First-principles data

Within PBEsol, a neutral zirconium monovacancy (V_{Zr}) in ZrNi2Cu (#139) (supercell size: 32 atoms) is found to have a density of states within about 0.4 eV of the Fermi level of 0.510 states/eV per atom.